DFT results

silicon (111) terminated atop every surface silicon atom by hydrogen, with 7.8 hydrogen per nm² exchanged for chlorine, one impact of a neutral 25 eV Ar atom, incident along the surface normal, on a trajectory passing 1.72 Å from the Cl atom 2.1 Å above the top and 1.72 Å from the Si atom at the top, substrate at 0 K by PBEsol molecular dynamics (remark: not checked against measurements; one trajectory, not a mean) → relaxed Ar depth below the highest host atom (negative above), for the Ar that stays 1.5 Å, distance from the Ar that stays to the nearest Si atom (after relaxing) 2.52 Å, number of lost slab bonds between the atoms that remain, after relaxing 0.00